Simulation summary

r²SCAN+rVV10 gives Br₆CsCuTc in No. 149 a formation energy of -0.8 eV/atom.
r²SCAN+rVV10 predicts that AgK₃S₈U₃ in No. 166 has a formation energy of -1.6 eV/atom.
r2SCAN gives MnRu₅V₂ in No. 139 a formation energy of -0.1 eV/atom.
r²SCAN+U gives Rb3U2Ge2O11 in P21/c a formation energy of -2.6 eV/atom.